Compound, Symmetry, Theory, Remark, Bulk over shear modulus, Longitudinal sound speed [km/s], Transverse sound speed [km/s], Mean sound speed [km/s], Debye temperature [K], Minimum lattice thermal conductivity [W/(m K)]
divanadium phosphide, "P-62m, #189", DFT-r2SCAN, "metallic, and in good metals electrons carry most of the heat", 2.05, 7.86, 4.28, 4.77, 613, 1.7